Simulation summary

tetragonal BaMg2Ag2 [I4/mmm, no. 139]; r2SCAN; volume 27 Å^3/atom
monoclinic TaSbO4 [C2/c, no. 15]; r2SCAN, averaged at 300 K; ⟨m_h*⟩ 0.70 m_e
rhombohedral CdGa4Bi4S [R3m, no. 160]; r2SCAN+rVV10; E_f -0.1 eV per atom
zinc blende GeSi [F-43m, no. 216]; HSE06, on the structure from r2SCAN+rVV10, of the electrons alone, at long wavelengths; n_HSE06 3.501; HSE06-calculated refractive-index anisotropy Δn 0.000
tetragonal Pb3IF5 [P4/nmm, no. 129]; r2SCAN+rVV10; volume 20 Å^3/atom
Cs2AuScI6 [P4/mmm]; an optimally tuned hybrid (PBE-based); optimally tuned short-range exact-exchange fraction 42.0 %; ⟨r²⟩ − ⟨r⟩² of the Wannier function used for tuning 2.42 Å²
triclinic Sc(NH2)3 [P-1, no. 2]; r2SCAN+D3; E_f -0.7 eV per atom
trigonal Ge2(OH)3F [P31m, no. 157]; r2SCAN, static, by perturbation theory; static powder d_eff 3.65 pm/V; max. static d_eff (all polarizations parallel) 5.28 pm/V
hexagonal Zr2ZnC [P6_3/mmc, no. 194]; PBEsol; calculated band gap 0.0 eV
Sr2Ge2Bi [Cmmm]; r2SCAN+rVV10; theoretical density 6.17 g/cc; energy relative to competing phases 43 meV atom⁻¹; atomisation energy per atom 3.63 eV per atom; DOS at E_F 0.40 per eV per atom
tetragonal LaTeCl [P4/nmm, no. 129]; r2SCAN+rVV10; ε(0) 16
PbTeO3 [P21/c]; G0W0 with spin-orbit coupling; calculated band gap 4.1 eV
cubic NaYOsH6 [F-43m, no. 216]; HSE06; calculated band gap 4.1 eV
BaB2O3F2 [P321]; r2SCAN; E_f -3.1 eV per atom
tetragonal Th2Cu [I4/mcm, no. 140]; PBEsol; ξ_clean 96 nm; λ⟨ω²⟩ 69 meV²; relative spread of the superconducting gap Δ_k across the Fermi surface 23 %; clean-limit London penetration depth 60 nm; ω_log 8.4 meV
orthorhombic BaCaCdSb2 [Cmc2_1, no. 36]; r2SCAN+rVV10; E_f -1.1 eV per atom
orthorhombic bismuth selenide bromide [Pnma, no. 62]; derived from perturbation theory for the dielectric response (r2SCAN); largest principal refractive index 3.09; mean Born effective charge Z* of bismuth 4.03 e
orthorhombic NaLiBeF4 [Pnma, no. 62]; HSE06; calculated direct band gap 9.98 eV
CaB6N6Cl2 [P3]; r2SCAN+rVV10; E_f -1.7 eV per atom
orthorhombic CdGaPS [Pmn2_1, no. 31]; HSE06; total magnetic moment per atom 0.0 Bohr magnetons per atom
trigonal aluminium [P-3m1, no. 164]; phonons alone in PBEsol, at 300 K; electron MFP at 300 K 18.9 nm
tetragonal Na5LiBi2 [P4/mmm, no. 123]; r2SCAN+rVV10; theoretical density 4.28 g/cc; atomisation energy per atom 2.01 eV per atom
monoclinic Tl2Sn2S3 [C2/c, no. 15]; r2SCAN+rVV10; calculated band gap 0.8 eV
hexagonal NaNb3B8 [P6/mmm, no. 191]; r2SCAN; ρ_ph(300 K) along the best-conducting direction (r2SCAN) 10.62 micro-ohm cm; r2SCAN electrical resistivity anisotropy ratio (max/min) 1.97; Ziman resistivity ρ_e-ph at T = 77 K (r²SCAN) 0.99 micro-ohm cm; r2SCAN phonon-limited TCR at 300 K 0.492 % per K; Drude relaxation time at 300 K (r2SCAN) 19.9 fs; r2SCAN plasma frequency 3.94 eV